DFT results

- β-Si₃N₄(0001) surface terminated with 6.0 NH₂ and 6.0 NH per nm², band of the free N-H stretch of hydrogen-bonded NH2 bonded to Hf and Si (the higher in wavenumber of 2 such; one mode per cell) at the reacting site after the step N-HfCl(NH2)2* + NH3 → N-Hf(NH2)3* + HCl (earlier: HfCl4 binds at N-H and loses Cl as HCl, then NH3 replaces the grafted group's Cl with NH2, releasing HCl (twice)), 1.5 nm² surface cell: r²SCAN+rVV10 (remark: the product may have lower forms) average bond length for the stretching mode 1.011 Å, Cartesian IFC between the bonded atoms in the bond direction 41.7 eV/Å²
- hydroxylated (0001) surface of α-Al₂O₃ at a bridging OH coverage of 15.3 nm⁻², band of the O-H stretch of hydrogen-bonded OH bonded to two Al and Hf (2 modes per cell) at the reacting site after the step O-H* + HfBr4 → O-HfBr3* + HBr, 1.4 nm² surface cell: DFT (PBEsol) (remark: the product may have lower forms) average bond length for the stretching mode 1.004 Å
- Si₀.₅Ge₀.₅(100) decorated with OH on each dimer's Si atom and H on its Ge atom, zigzag along the row, band of the Mo-O stretch of O bonded to Mo and Si (mixed with the Si-O stretch of O bonded to Mo and Si; one mode per cell) at the reacting site after the step O-H* + MoO2Cl2 → O-MoO2Cl* + HCl, 1.2 nm² surface cell: rev-vdW-DF2 (remark: one random arrangement of the alloy; the product may have lower forms) average bond length for the stretching mode 1.840 Å
- hydroxylated monoclinic HfO₂(1̄11) with terminal and bridging OH densities of 2.3 and 2.3 nm⁻² respectively, band of the symmetric Mo-O stretch of O bonded to Hf and Mo (one mode per cell) at the reacting site after the step O-MoO2Cl* + H2O → O-MoO2(OH)* + HCl (earlier: MoO2Cl2 binds at O-H and loses Cl as HCl), 1.3 nm² surface cell: r²SCAN+rVV10 (remark: the product may have lower forms) average bond length for the stretching mode 1.763 Å, Cartesian IFC between the bonded atoms in the bond direction 33.6 eV/Å²
- amorphous SiO₂ slab bearing 4.1 OH per square nanometer of surface, band of the symmetric C-H stretch of CH3 bonded to N (one mode per cell) at the reacting site after the step O-H* + (O)2Hf(NEtMe)2* → (O)3Hf(NEtMe)* + HNEtMe (earlier: Hf(NEtMe)4 binds at O-H and loses NEtMe as HNEtMe, then the grafted group loses NEtMe as HNEtMe to another O-H), 1.5 nm² surface cell: r²SCAN+rVV10 (remark: one small patch, and a learned potential made the glass; the product may have lower forms) average bond length for the stretching mode 1.097 Å, Cartesian IFC between the bonded atoms in the bond direction 28.4 eV/Å²
- adsorbate-free InAs(110), band of the symmetric C-H stretch of CH3 bonded to Si (3 modes per cell) at the reacting site after the step SiMe3(NMe2) → SiMe3* + NMe2*, 1.6 nm² surface cell: DFT (PBEsol) (remark: the product may have lower forms) average bond length for the stretching mode 1.105 Å
- hydroxylated MgO(111) with 13.1 bridging OH groups per nm², band of the antisymmetric Mg-O stretch of O bonded to Hf and three Mg (one mode per cell) at the reacting site after the step O-H* + Hf(NMe2)4 → O-Hf(NMe2)3* + HNMe2, 0.9 nm² surface cell: rev-vdW-DF2 (remark: the product may have lower forms) average bond length for the stretching mode 2.031 Å
- clean W(110) surface, band of the C-C stretch of CH bonded to two C and W (mixed with the bend of CH bonded to two C and two W; bend of CH bonded to two C and W; the highest in wavenumber of 3 such; one mode per cell) at the reacting site after the step aniline → NHPh* + H* (aniline dissociates at a bond to H), 1.1 nm² surface cell: rev-vdW-DF2 (remark: the product may have lower forms) average bond length for the stretching mode 1.441 Å
- H/Si(001)-(2×1) (fully covered apart from the reacting sites), band of the antisymmetric Ge-H stretch of GeH3 bonded to Sn (2 modes per cell) at the reacting site after the step Ge2H6(g) → GeH3* + GeH3* (at the two atoms of one dimer (bare Si and bare Sn)), 2.4 nm² surface cell: rev-vdW-DF2 (remark: the product may have lower forms) average bond length for the stretching mode 1.541 Å
- bare Mo(110), band of the Al-C stretch of CH3 bonded to Al (mixed with the rock of CH3 bonded to Al; one mode per cell) at the reacting site after the step AlMe2(OiPr) → AlMe(OiPr)* + Me*, 1.1 nm² cell: rev-vdW-DF2 (remark: the product may have lower forms) average bond length for the stretching mode 1.972 Å
- hydroxylated hexagonal La2O3(0001), with 10.0 OH per nm², band of the O-H stretch of weakly hydrogen-bonded OH bonded to two La (mixed with the O-H stretch of OH bonded to three La; one mode per cell), 1.2 nm² cell: rev-vdW-DF2 (remark: one of several forms of this termination) average bond length for the stretching mode 0.972 Å
- clean Ir(111) surface, band of the Ir-O stretch of O bonded to Ir and Mo (one mode per cell) at the reacting site after the step MoOCl4 → MoOCl3* + Cl*, 1.0 nm² surface cell: r²SCAN+rVV10 (remark: the product may have lower forms) average bond length for the stretching mode 2.068 Å, Cartesian IFC between the bonded atoms in the bond direction 6.7 eV/Å²
- amorphous InGaZnO₄ slab bearing 6.9 OH per square nanometer of surface, band of the antisymmetric C-H stretch of CH3 bonded to Si (the higher in wavenumber of 2 such; 3 modes per cell) at the reacting site after the step O-H* + O-SiMe2(NMe2)* → (O)2SiMe2* + HNMe2 (earlier: SiMe2(NMe2)2 binds at O-H and loses NMe2 as HNMe2), 1.2 nm² surface cell: rev-vdW-DF2 (remark: one small patch, and a learned potential made the glass; the product may have lower forms) average bond length for the stretching mode 1.102 Å
- TiN(111), with a full layer of F in the places of the next N, band of the symmetric Ti-F stretch of F bonded to three Ti (the higher in wavenumber of 2 such; one mode per cell), 0.9 nm² surface cell: rev-vdW-DF2 (remark: an idealized termination) average bond length for the stretching mode 2.140 Å
- clean Rh(111) surface, band of the Rh-H stretch of RhH bonded to 9 Rh and Si (one mode per cell) at the reacting site before the step SiH2Cl* → SiH2* + Cl* (earlier: SiH2Cl2 dissociates at its bond to Cl), 1.0 nm² surface cell: r²SCAN+rVV10 average bond length for the stretching mode 1.602 Å, Cartesian IFC between the bonded atoms in the bond direction 11.9 eV/Å²
- clean Ru(0001) surface, band of the antisymmetric N-C stretch of CH3 bonded to N (mixed with the rock of CH3 bonded to N; one mode per cell) at the reacting site before the step NMe2* → MeN=CH2* + H* (earlier: NMe2 is adsorbed alone), 1.0 nm² surface cell: r²SCAN+rVV10 average bond length for the stretching mode 1.464 Å, Cartesian IFC between the bonded atoms in the bond direction 18.3 eV/Å², proportion of the band due to the named motion 62 %